{"compound": "LiLuO2", "space_group": "I41/amd", "system": "+1.5% biaxial strain in the (110) plane", "method": "r²SCAN+D3(BJ)", "calculated direct gap Eg,dir [eV]": 4.340}
{"compound": "C4H4O2", "space_group": "P21", "method": "HSE06+D3", "calculated direct gap Eg,dir [eV]": 5.047}
{"compound": "C6H6Br2As2O", "space_group": "P-1", "method": "HSE06+D3(BJ)", "calculated direct gap Eg,dir [eV]": 1.482, "directional harmonic mean hole mass ⟨1/mh*⟩⁻¹ [m0]": 1.355}
{"compound": "Fe2Nb4NiPtSn4", "space_group": "I-4", "method": "SCAN0", "calculated direct gap Eg,dir [eV]": 2.239}
{"compound": "N4PdPtY4", "space_group": "Cmmm", "system": "on the lattice of La4PdPtN4", "method": "HSE", "remark": "doubtful", "calculated direct gap Eg,dir [eV]": 0.410}
{"compound": "CO2", "space_group": "R-3m", "system": "at 0.5 GPa", "method": "HSE06+D3", "calculated direct gap Eg,dir [eV]": 9.213, "median ħω of optical transitions [eV]": 11.61}
{"compound": "LuSe4Ta", "space_group": "P2/c", "system": "at 2 GPa", "method": "HSE", "calculated direct gap Eg,dir [eV]": 1.228}
{"compound": "Ag4CaMgS8Si2", "space_group": "Amm2", "method": "HSE", "calculated direct gap Eg,dir [eV]": 2.691}